DFT results

Compound; System; Theory; Remark; Segregation energy from the film's middle (negative if favorable) [eV per Hf]
a free-standing (-111) film of 6 cation layers cut from monoclinic (P21/c) ZrO2; bare, doped with 1 Hf for Zr per 44 Å² cell, dopants in the second cation layer; one-shot HSE06 on r2SCAN+rVV10 orbitals and geometries; the same calculation in r2SCAN+rVV10 missed its lab check; 0.006